| Compound | System | Method | Remark | Ionization potential [eV] |
|---|---|---|---|---|
| SnSe (stannous selenide) | 2D slab | r2SCAN meta-GGA | doubtful: it relaxed to a cell whose proportions differ from the given one's by over 8% | 4.73 |
| ZnI$_{2}$ (zinc(II) iodide) | 2D slab | r2SCAN meta-GGA | - | 6.42 |
| SnPbSe$_{2}$ | 2D slab | DFT (PBEsol) | doubtful | 5.47 |
| Sn2SeTe | sheet | HSE12 | - | 4.29 |
| Sb2S3 | sheet | TPSS | - | 5.54 |
| PbI$_{2}$ (plumbous iodide) | 2D slab, strained +0.5% along both in-plane axes | DFT-LDA | - | 6.41 |
| SnO2 | sheet | optB88-vdW | - | 8.87 |
| ordered CdS$_{0.5}$Se$_{0.5}$ | 2D slab | HSE06@PBE | doubtful | 5.21 |
| Pb2SSe | sheet | HSEsol | doubtful | 4.66 |
| Sn$_{2}$GeSe$_{6}$ | 2D slab | r²SCAN+SOC | - | 6.17 |
| CuCl2 | sheet, -1.2% uniaxial strain in its plane, at right angles to a shortest lattice vector | HSE03 | doubtful: this k-mesh is coarse for a metal | 7.79 |
| Ge2SeTe | sheet, -1.5% uniaxial strain along a shortest lattice vector | HSE06 hybrid DFT | doubtful | 4.14 |